Compound  Case  Functional  Remark  ⁶⁷Zn C_Q [MHz]
amorphous InGaZnO$_{4}$ generated with a cooling rate of 3 K/ps  Zn atom (bonded to 4 O; 2.74 Å from the defect) at an O vacancy holding two H (charge +2; as one H on metal and a hydroxyl; the missing O was bonded to 3 In and 1 Zn; nearest metals In at 2.1 Å, In at 2.1 Å, In at 2.6 Å, Zn at 2.7 Å and Ga at 3.2 Å)  HSE06 on r2SCAN geometries  such values missed their lab check; a learned potential made the glass  19.3